DFT results

According to rev-vdW-DF2, the Sb_Se defect (site 3 of 3) in Sn2ZrSe6 (space group P-3m1) (1 in every 24 substituted) (remark: doubtful: it includes the strain energy of another functional's geometry) has a substitution energy of 1.40 eV.